[OFR2] BaTaP2 (R-3m): density of states N(E) averaged over approximately EF ± 0.2 eV = 0.560 states/eV per atom, Fermi-surface average of vF = 4.204 10⁵ m/s
[PBEsol+SOC] TbRu2B2 (I4/mmm): density of states N(E) averaged over approximately EF ± 0.2 eV = 1.682 states/eV per atom, largest local spin magnetic moment μ_spin = 5.758 μ_B, maximum absolute local orbital moment = 1.476 μ_B
[MVS] CoNiZnSn (F-43m): density of states N(E) averaged over approximately EF ± 0.2 eV = 0.460 states/eV per atom, Fermi-surface average of vF = 5.005 10⁵ m/s, degree of spin polarisation around EF = -30.96 %, largest local spin magnetic moment μ_spin = 1.032 μ_B
[LDA] Ir2B (P63/mmc): density of states N(E) averaged over approximately EF ± 0.2 eV = 0.636 states/eV per atom
[MS-PBEl] In4N3Sb (Pmm2): density of states N(E) averaged over approximately EF ± 0.2 eV = 0.168 states/eV per atom
[LDA (VWN)] Mo2Pd5Ir (Amm2), shear strain of +2.25% between the [100] and [001] directions: density of states N(E) averaged over approximately EF ± 0.2 eV = 0.800 states/eV per atom
[r2SCAN+SOC] HgScAu2Si2 (P-6m2), biaxially strained by +1.5% in the (0001) plane: density of states N(E) averaged over approximately EF ± 0.2 eV = 0.300 states/eV per atom, mean biaxial stress (tension positive) = 2.807 GPa
[rSCAN] La2Sc2Ge2N (I4/mmm): density of states N(E) averaged over approximately EF ± 0.2 eV = 0.806 states/eV per atom
[LDA] YRhC2 (Amm2): density of states N(E) averaged over approximately EF ± 0.2 eV = 0.196 states/eV per atom
[PBEsol] Heusler MgPd2In, in the TiPd2In lattice: density of states N(E) averaged over approximately EF ± 0.2 eV = 0.374 states/eV per atom, Fermi-surface average of vF = 9.576 10⁵ m/s
[r2SCAN] FeCo2Ga (Fm-3m), ε_[111] = -0.75%, uniaxial: density of states N(E) averaged over approximately EF ± 0.2 eV = 0.388 states/eV per atom, Fermi-surface average of vF = 4.989 10⁵ m/s, degree of spin polarisation around EF = -5.25 %, largest local spin magnetic moment μ_spin = 2.958 μ_B, strain energy per atom = 0.701 meV/atom, tension-positive uniaxial stress = -2.794 GPa
[LDA] AuGeAs2 (C2/m): density of states N(E) averaged over approximately EF ± 0.2 eV = 0.335 states/eV per atom, Fermi-surface average of vF = 8.977 10⁵ m/s
[PBEsol+U] CaAg3Ga (I4mm), in the BaAg3Ga lattice: density of states N(E) averaged over approximately EF ± 0.2 eV = 0.451 states/eV per atom
[AM05] ZnMnSn (P4/nmm), on the lattice of MgMnSn: density of states N(E) averaged over approximately EF ± 0.2 eV = 0.767 states/eV per atom, degree of spin polarisation around EF = -23.68 %, largest local spin magnetic moment μ_spin = 2.867 μ_B
[r2SCAN+SOC] Co2NiGe2 (R3m): density of states N(E) averaged over approximately EF ± 0.2 eV = 0.490 states/eV per atom
[r2SCAN+D3(BJ)+SOC] BaPtInSn2 (Imm2), biaxially strained by +1.6% in the (001) plane: density of states N(E) averaged over approximately EF ± 0.2 eV = 0.406 states/eV per atom, strain energy per atom = 3.691 meV/atom, mean biaxial stress (tension positive) = 1.442 GPa